Computed values

a-InGaO (In:Ga = 1:5), O atom (bonded to 1 In and 2 Ga; 2.62 Å from the defect) at interstitial H (charge -1; as a hydroxyl; nearest metals Ga at 2.6 Å, Ga at 2.6 Å, Ga at 2.7 Å, Ga at 2.8 Å and Ga at 3.0 Å) / r²SCAN (remark: such values missed their lab check; a learned potential made the glass; metals trap two of the electrons, and in HSE06 such forms are almost never as stable as charge +1; includes a lasting rearrangement of the glass; the sign means little, as η is near 1) / electric quadrupole coupling constant C_Q of the O-17 nucleus 5.09 MHz / asymmetry parameter of the nuclear quadrupole interaction 0.98